Compound & Symmetry & Theory & Result \\
\hline
Sc6IrSn2 & P-62m & DFT (r2SCAN) & Im ε$_{inter}$ at ħω = 0.5 eV 51; Im ε$_{inter}$ at ħω = 0.75 eV 36; Im ε$_{inter}$ at ħω = 1 eV 30; Im ε$_{inter}$ at ħω = 1.25 eV 22; Im ε$_{inter}$ at ħω = 1.5 eV 16; Im ε$_{inter}$ at ħω = 2 eV 11 \\
SrMgAuSn$_{2}$ & I$\bar{4}$m2, no. 119 & DFT (r2SCAN) & Im ε$_{inter}$ at ħω = 3 eV 13; Im ε$_{inter}$ at ħω = 5 eV 5.6 \\
Pt5Sn2 & P4/mmm & DFT (r2SCAN) & Im ε$_{inter}$ at ħω = 0.5 eV 18; Im ε$_{inter}$ at ħω = 0.75 eV 38; Im ε$_{inter}$ at ħω = 1 eV 49; Im ε$_{inter}$ at ħω = 1.25 eV 54; Im ε$_{inter}$ at ħω = 1.5 eV 52; Im ε$_{inter}$ at ħω = 2 eV 29 \\
Ba$_{2}$PdCuAl$_{6}$ & R$\bar{3}$m, no. 166 & DFT (r2SCAN) & Im ε$_{inter}$ at ħω = 0.5 eV 30; Im ε$_{inter}$ at ħω = 0.75 eV 30; Im ε$_{inter}$ at ħω = 1 eV 34; Im ε$_{inter}$ at ħω = 1.25 eV 35; Im ε$_{inter}$ at ħω = 1.5 eV 26; Im ε$_{inter}$ at ħω = 2 eV 24 \\
SrPd$_{2}$Bi$_{2}$ & C2/m, no. 12 & r²SCAN+rVV10 & Im ε$_{inter}$ at ħω = 0.5 eV 15; Im ε$_{inter}$ at ħω = 0.75 eV 18; Im ε$_{inter}$ at ħω = 1 eV 17; Im ε$_{inter}$ at ħω = 1.25 eV 16; Im ε$_{inter}$ at ħω = 1.5 eV 17; Im ε$_{inter}$ at ħω = 2 eV 15 \\
Cu$_{3}$Au$_{8}$Ga$_{2}$ & P2/m, no. 10 & DFT (r2SCAN) & Im ε$_{inter}$ at ħω = 0.5 eV 131; Im ε$_{inter}$ at ħω = 0.75 eV 65; Im ε$_{inter}$ at ħω = 1 eV 30; Im ε$_{inter}$ at ħω = 1.25 eV 18; Im ε$_{inter}$ at ħω = 1.5 eV 13; Im ε$_{inter}$ at ħω = 2 eV 6.7 \\
Cu3ZnGe & P-1 & DFT (r2SCAN) & Im ε$_{inter}$ at ħω = 3 eV 9.5; Im ε$_{inter}$ at ħω = 5 eV 7.6 \\
MgRh$_{3}$Ga$_{2}$ & P$\bar{3}$m1, no. 164 & DFT (r2SCAN) & Im ε$_{inter}$ at ħω = 3 eV 12; Im ε$_{inter}$ at ħω = 5 eV 5.5 \\
Ti$_{2}$VZn & P4/mmm, no. 123 & DFT (r2SCAN) & Im ε$_{inter}$ at ħω = 3 eV 18; Im ε$_{inter}$ at ħω = 5 eV 7.3 \\
EuRu$_{2}$GeAs & I4mm, no. 107 & DFT (r2SCAN) & Im ε$_{inter}$ at ħω = 3 eV 11; Im ε$_{inter}$ at ħω = 5 eV 8.1 \\
Ag$_{3}$TeS & R$\bar{3}$, no. 148 & DFT (r2SCAN) & Im ε$_{inter}$ at ħω = 0.5 eV 46; Im ε$_{inter}$ at ħω = 0.75 eV 23; Im ε$_{inter}$ at ħω = 1 eV 15; Im ε$_{inter}$ at ħω = 1.25 eV 7.9; Im ε$_{inter}$ at ħω = 1.5 eV 3.3; Im ε$_{inter}$ at ħω = 2 eV 4.6 \\
Y$_{3}$MgRu$_{2}$ & P4/mmm, no. 123 & DFT (r2SCAN) & Im ε$_{inter}$ at ħω = 0.5 eV 75; Im ε$_{inter}$ at ħω = 0.75 eV 30; Im ε$_{inter}$ at ħω = 1 eV 26; Im ε$_{inter}$ at ħω = 1.25 eV 20; Im ε$_{inter}$ at ħω = 1.5 eV 17; Im ε$_{inter}$ at ħω = 2 eV 15 \\